Calculated properties

According to LAK on r²SCAN geometries, an O atom (bonded to 1 Ga and 2 Zn; 2.95 Å from the defect) at interstitial H (charge -1; as H on metal; nearest metals Zn at 1.6 Å, Zn at 1.6 Å, Ga at 2.7 Å, Ga at 3.0 Å and Ga at 3.4 Å) in amorphous Ga-Zn-O with Ga:Zn = 1:1 (remark: such values missed their lab check; a learned potential made the glass; usually not the lowest form at this charge; includes a lasting rearrangement of the glass) has a ¹⁷O QCC (C_Q) of 5.00 MHz.
According to HSE06 on r²SCAN geometries, an O atom (bonded to 1 Ga and 3 Zn; 3.98 Å from the defect) at interstitial H (charge +1; as a hydroxyl; nearest metals Zn at 2.4 Å, Ga at 2.4 Å, Ga at 2.6 Å, Zn at 2.6 Å and Ga at 2.8 Å) in amorphous Ga-Zn-O with Ga:Zn = 2:1 (remark: such values missed their lab check; a learned potential made the glass; includes a lasting rearrangement of the glass) has a ¹⁷O QCC (C_Q) of -1.45 MHz.
At the LAK on r²SCAN geometries level, an O atom (bonded to 1 In, 1 Ga and 1 Zn at 1.84 to 2.06 Å) in a-In–Ga–Zn–O with cation ratio In:Ga:Zn = 1:2:1 (defect-free, melt-quenched sample 8) (remark: such values missed their lab check; a learned potential made the glass) shows a ¹⁷O QCC (C_Q) of 4.77 MHz.
At the r2SCAN level, an O atom (neighbours In at 2.12 Å (which has 5 O), In at 2.16 Å (5 O), In at 2.27 Å (5 O), In at 2.34 Å (4 O); 3.14 Å from the defect) at an O vacancy with one H 2.3 Å away (charge -1; as H on metal; the missing O was bonded to 4 In; the metals nearest to the vacant site are Ga at 1.6 Å, In at 2.2 Å, In at 2.3 Å, In at 2.6 Å and In at 3.7 Å) in amorphous In-Ga-O with In:Ga = 3:1 (remark: such values missed their lab check; a learned potential made the glass; it may ionize in a larger cell; metals trap two of the electrons, and in HSE06 such forms are almost never as stable as charge +1) shows a ¹⁷O QCC (C_Q) of -2.27 MHz and an EFG tensor asymmetry of 0.67.
At the LAK on r²SCAN geometries level, an O atom (bonded to 1 In and 3 Zn; 3.69 Å from the defect) at an O vacancy with one H 2.9 Å away (charge -1; as H on metal; the missing O was bonded to 4 Zn; the metals nearest to the vacant site are Zn at 1.5 Å, Zn at 1.6 Å, Zn at 1.8 Å, Zn at 2.3 Å and Zn at 3.2 Å) in amorphous In-Zn oxide (In:Zn = 1:2) (remark: such values missed their lab check; a learned potential made the glass; it may ionize in a larger cell; metals trap two of the electrons, and in HSE06 such forms are almost never as stable as charge +1) shows a ¹⁷O QCC (C_Q) of -1.39 MHz.
At the LAK on r²SCAN geometries level, an O atom (bonded to 2 Ga; to 1 In and 2 Ga without the defect; 1.43 Å from the defect) at an O vacancy (charge +2; the missing O was bonded to 1 In and 2 Ga; nearest metals In at 2.4 Å, Ga at 2.5 Å, Ga at 2.6 Å, Ga at 2.8 Å and Ga at 3.2 Å) in amorphous In-Ga-O with In:Ga = 1:2 (remark: such values missed their lab check; a learned potential made the glass; includes a lasting rearrangement of the glass) shows a ¹⁷O QCC (C_Q) of -5.77 MHz.
At the LAK on r²SCAN geometries level, an O atom (bonded to 2 In and 1 Ga at 1.90 to 2.20 Å) in a-In–Ga–Zn–O with cation ratio In:Ga:Zn = 3:2:1 (defect-free, melt-quenched sample 7) (remark: such values missed their lab check; a learned potential made the glass; the sign means little, as η is near 1) shows a ¹⁷O QCC (C_Q) of 4.78 MHz.
According to HSE06 on r²SCAN geometries, an O atom (bonded to 1 In, 1 Ga and 2 Zn; 3.31 Å from the defect) at an O vacancy holding one H (charge +1; as H on metal; the missing O was bonded to 4 Zn; nearest metals Zn at 1.8 Å, Zn at 2.1 Å, Zn at 2.7 Å, Zn at 2.8 Å and Ga at 3.5 Å) in a-In–Ga–Zn–O with cation ratio In:Ga:Zn = 1:3:6 (remark: such values missed their lab check; a learned potential made the glass) has a ¹⁷O QCC (C_Q) of -3.76 MHz.
According to HSE06 on r²SCAN geometries, an O atom (bonded to 2 Ga and 1 Zn; 2.88 Å from the defect) at an O vacancy (charge 0; the missing O was bonded to 3 Ga; nearest metals Ga at 1.5 Å, Ga at 1.7 Å, Ga at 2.9 Å, Ga at 3.0 Å and Zn at 3.5 Å) in amorphous Ga-Zn oxide (Ga:Zn = 5:1) (remark: such values missed their lab check; a learned potential made the glass) has a ¹⁷O QCC (C_Q) of 5.24 MHz.
According to r²SCAN with semicore states, an O atom (bonded to 3 In and 1 Zn at 1.96 to 2.23 Å) in amorphous In-Zn-O with In:Zn = 2:1 (defect-free, melt-quenched sample 5) (remark: such values missed their lab check; a learned potential made the glass) has a ¹⁷O QCC (C_Q) of 2.89 MHz.
At the r²SCAN with semicore states level, an O atom (bonded to 3 In and 1 Ga at 2.09 to 2.29 Å) in amorphous In-Ga oxide (In:Ga = 2:1) (defect-free, quenched sample 4) (remark: such values missed their lab check; a learned potential made the glass) shows a ¹⁷O QCC (C_Q) of 2.79 MHz.
At the HSE06 on r²SCAN geometries level, an O atom (bonded to 3 Ga; 2.71 Å from the defect) at an O vacancy holding one H (charge +1; as H on metal; the missing O was bonded to 1 In and 2 Ga; nearest metals Ga at 1.6 Å, Ga at 2.0 Å, In at 2.5 Å, Ga at 3.3 Å and Ga at 3.6 Å) in amorphous In-Ga-O with In:Ga = 1:5 (remark: such values missed their lab check; a learned potential made the glass) shows a ¹⁷O QCC (C_Q) of 4.44 MHz.
At the r2SCAN level, an O atom (bonded to 2 In and 1 Ga; to 2 In, 1 Ga and 1 Zn without the defect; 3.06 Å from the defect) at an O vacancy (charge +2; the missing O was bonded to 1 In and 2 Ga; nearest metals Ga at 2.2 Å, In at 2.2 Å, Ga at 2.8 Å, Zn at 3.0 Å and In at 3.1 Å) in a-In–Ga–Zn–O with cation ratio In:Ga:Zn = 2:3:1 (remark: such values missed their lab check; a learned potential made the glass) shows a ¹⁷O QCC (C_Q) of 4.16 MHz and an EFG tensor asymmetry of 0.86.
At the LAK on r²SCAN geometries level, an O atom (bonded to 3 Ga; 3.88 Å from the defect) at an O vacancy (charge +2; the missing O was bonded to 3 Ga; nearest metals Ga at 1.8 Å, Ga at 2.1 Å, Ga at 2.4 Å, Ga at 2.8 Å and Ga at 3.3 Å) in Ga$_{2}$O$_{3}$ (amorphous) (remark: such values missed their lab check; a learned potential made the glass; the structure isn't a minimum in HSE06; includes a lasting rearrangement of the glass) shows a ¹⁷O QCC (C_Q) of 4.74 MHz.
At the LAK on r²SCAN geometries level, an O atom (bonded to 4 Zn; 2.79 Å from the defect) at an O vacancy holding one H (charge +1; as H on metal; the missing O was bonded to 1 In and 3 Zn; nearest metals Zn at 1.8 Å, In at 2.1 Å, Zn at 2.5 Å, Zn at 2.6 Å and Zn at 2.9 Å) in amorphous In-Zn-O with In:Zn = 1:3 (remark: such values missed their lab check; a learned potential made the glass) shows a ¹⁷O QCC (C_Q) of 2.71 MHz.
At the r²SCAN with semicore states level, an O atom (bonded to 3 Ga at 1.85 to 1.87 Å) in amorphous In-Ga-Zn oxide (In:Ga:Zn = 1:4:1) (defect-free, quenched sample 3) (remark: such values missed their lab check; a learned potential made the glass) shows a ¹⁷O QCC (C_Q) of 5.26 MHz.
At the LAK on r²SCAN geometries level, an O atom (bonded to 2 In and 1 Zn at 1.94 to 2.15 Å) in amorphous In-Ga-Zn oxide (In:Ga:Zn = 5:1:6) (defect-free, quenched sample 7) (remark: such values missed their lab check; a learned potential made the glass) shows a ¹⁷O QCC (C_Q) of 4.23 MHz.
According to LAK on r²SCAN geometries, an O atom (bonded to 4 In; 3.70 Å from the defect) at interstitial H (charge -1; as a hydroxyl; nearest metals In at 2.5 Å, In at 2.6 Å, In at 2.6 Å, In at 2.7 Å and In at 3.0 Å) in In$_{2}$O$_{3}$ (amorphous) (remark: such values missed their lab check; a learned potential made the glass; it may ionize in a larger cell; metals trap two of the electrons, and in HSE06 such forms are almost never as stable as charge +1; includes a lasting rearrangement of the glass) has a ¹⁷O QCC (C_Q) of 2.74 MHz.
At the r2SCAN level, an O atom (bonded to 2 In and 1 Ga; 3.77 Å from the defect) at interstitial H (charge -1; as H on metal; nearest metals Ga at 1.5 Å, Ga at 1.7 Å, Ga at 2.9 Å, In at 3.0 Å and In at 3.3 Å) in amorphous In-Ga-O with In:Ga = 1:1 (remark: such values missed their lab check; a learned potential made the glass; usually not the lowest form at this charge) shows a ¹⁷O QCC (C_Q) of 6.55 MHz and an EFG tensor asymmetry of 0.22.
At the HSE06 on r²SCAN geometries level, an O atom (bonded to 3 In; to 4 In without the defect; 3.89 Å from the defect) at interstitial H (charge +1; as a hydroxyl; nearest metals Zn at 2.4 Å, In at 2.6 Å, In at 2.7 Å, In at 2.8 Å and Zn at 2.8 Å) in amorphous In-Zn-O with In:Zn = 5:1 (remark: such values missed their lab check; a learned potential made the glass) shows a ¹⁷O QCC (C_Q) of 3.61 MHz.
According to r²SCAN with semicore states, an O atom (bonded to 2 In and 2 Zn at 1.95 to 2.16 Å) in a-In–Ga–Zn–O with cation ratio In:Ga:Zn = 2:1:3 (defect-free, melt-quenched sample 4) (remark: such values missed their lab check; a learned potential made the glass) has a ¹⁷O QCC (C_Q) of -2.01 MHz.
According to LAK on r²SCAN geometries, an O atom (bonded to 1 In and 3 Zn; 2.95 Å from the defect) at an O vacancy holding one H (charge -1; as H on metal; the missing O was bonded to 1 In and 2 Zn; nearest metals Zn at 1.7 Å, Zn at 1.9 Å, In at 2.1 Å, Zn at 3.3 Å and Zn at 3.5 Å) in amorphous In-Zn-O with In:Zn = 1:1 (remark: such values missed their lab check; a learned potential made the glass; it may ionize in a larger cell; metals trap two of the electrons, and in HSE06 such forms are almost never as stable as charge +1) has a ¹⁷O QCC (C_Q) of -2.04 MHz.
According to LAK on r²SCAN geometries, an O atom (bonded to 1 Ga and 3 Zn; 3.73 Å from the defect) at interstitial H (charge -1; as a hydroxyl; nearest metals Zn at 2.3 Å, Zn at 2.3 Å, Zn at 2.4 Å, Zn at 2.6 Å and Zn at 2.9 Å) in amorphous Ga-Zn-O with Ga:Zn = 1:5 (remark: such values missed their lab check; a learned potential made the glass; it may ionize in a larger cell; metals trap two of the electrons, and in HSE06 such forms are almost never as stable as charge +1; includes a lasting rearrangement of the glass) has a ¹⁷O QCC (C_Q) of 2.82 MHz.